formula & symmetry & experiment & theory & ΔE$_{f}$ [eV per atom] \\
\hline
BaHf2N3 & P63/mmc & - & r²SCAN & -1.57 \\
tetragonal Fe$_{2}$B & I4/mcm, No. 140 & formation enthalpy = -71.13 kJ/mol, or -0.2457 eV/atom (298 K) & r²SCAN & -0.25 \\
ScPd$_{2}$Zn & Fm-3m, No. 225 & - & r²SCAN & -0.80 \\
delafossite CuFeO$_{2}$ & R-3m, No. 166 & formation enthalpy = -127.3 kcal/mol (single crystal, 298 K) & r²SCAN & -1.22 \\
ordered BeGeSb$_{0.5}$As$_{1.5}$ & C2, No. 5 & - & r²SCAN & -0.16 \\
Ti$_{4}$Ru$_{2}$RhBi$_{2}$ & I4/mmm, No. 139 & - & r²SCAN & -0.53 \\
GaTaO$_{3}$ & Pm-3m, No. 221 & - & HSE06 & -2.15 \\
KSc4Zr4Nb2C9F2 & R-3m & - & r²SCAN+rVV10 & -1.23 \\
LaPt$_{2}$Ga$_{4}$ & I4/mmm, No. 139 & - & r²SCAN+rVV10 & -0.69 \\
pyrochlore Lu$_{2}$Mn$_{2}$O$_{7}$ & - & - & r²SCAN+U & -2.89 \\
AgVO3 & Pnma & - & r²SCAN & -1.81 \\
CaN9 & I422 & - & r²SCAN & -0.16 \\